## the reaction CH3C* → CH2C* + H* on Al-terminated Ni2Al3(10-11)
harmonic transition-state theory on r2SCAN+rVV10//rev-vdW-DF2 results
remark: the same calculation in rev-vdW-DF2 missed its lab check on barriers
log10 of the forward rate constant in s⁻¹ (200 °C): -0.7
log10 of the forward rate constant in s⁻¹ (300 °C): 1.6
log10 of the forward rate constant in s⁻¹ (400 °C): 3.2
log10 of the backward rate constant in s⁻¹ (300 °C, per site at unit coverages): 4.0

## the reaction Ni(PF3)3* → Ni(PF3)2* + PF3* on Ni/Si-terminated NiSi(010) (axes b < a < c)
harmonic transition-state theory on optB88-vdW//rev-vdW-DF2 results
remark: the same calculation in rev-vdW-DF2 missed its lab check on barriers; the surface itself rearranges
log10 of the forward rate constant in s⁻¹ (200 °C): 10.1
log10 of the forward rate constant in s⁻¹ (300 °C): 10.4
log10 of the forward rate constant in s⁻¹ (400 °C): 10.7

## the reaction Rh(cyclo[CCHCHCHCH])* → Rh* + cyclo[CCHCHCHCH]* on Rh(211)
harmonic transition-state theory on RPBE//rev-vdW-DF2 results
remark: an adsorbate's ring lies on the surface, and has nearly left its metal
log10 of the forward rate constant in s⁻¹ (200 °C): 3.7
log10 of the forward rate constant in s⁻¹ (300 °C): 5.4
log10 of the forward rate constant in s⁻¹ (400 °C): 6.5

## the reaction RuF4* → RuF3* + F* on Al/Ru-terminated RuAl(110)
harmonic transition-state theory on optB88-vdW//rev-vdW-DF2 results
remark: the same calculation in rev-vdW-DF2 missed its lab check on barriers
log10 of the forward rate constant in s⁻¹ (200 °C): 7.2
log10 of the forward rate constant in s⁻¹ (300 °C): 8.2
log10 of the forward rate constant in s⁻¹ (400 °C): 8.9
log10 of the backward rate constant in s⁻¹ (300 °C, per site at unit coverages): 2.9